DFT results

| Formula | Case | Theory | Remark | Static relative permittivity along the a axis | b-axis static k value | Static εr along c |
|---|---|---|---|---|---|---|
| Ruddlesden-Popper phase Ca3Sn2O7 | stress-free, space group Cmc21, the ideal Ruddlesden-Popper cell's axes a ≤ b, single domain at 0 K and fixed strain | PBEsol | not checked against measurements | 14.7 | 14.7 | 15.1 |
| Ruddlesden-Popper Ca4Zr3O10 | stress-free, space group P21/c, the ideal Ruddlesden-Popper cell's axes a ≤ b, single domain at 0 K and fixed strain | r²SCAN+rVV10 with PBEsol's Born charges and ε∞ | the Ruddlesden-Popper cell can't hold tilts that may lower it | 26.2 | 26.2 | 22.9 |